Computed values

At the ωB97M-V/SMD//B3LYP-D4 level, the third intermediate in the aqueous cleavage of the Si-N bond of SiF3-NHSiH3 (a cluster model of silicon nitride) by HF (3 further explicit waters, etchant at 1 mol/L, associative path; at this point: adduct) shows a Si–N(leaving group) Wiberg bond index of 0.44, an IAO charge on the central Si atom of 1.99 e, an IAO charge q(N) of the leaving atom of -0.94 e and a Wiberg bond order (WBO) of the new silicon–oxygen bond of 0.40.

According to ωB97M-V/SMD//B3LYP-D4, the first intermediate in the cleavage of the Si–N bond of the SiCN cluster model Si(NH2)3-NHCH3 by OH⁻ in water (3 further explicit waters, etchant at 1 mol/L, associative path; at this point: adduct) has a Si–N(leaving group) Wiberg bond index of 0.54, an IAO charge on the central Si atom of 1.69 e, an IAO charge q(N) of the leaving atom of -0.80 e and a Wiberg bond order (WBO) of the new silicon–oxygen bond of 0.51.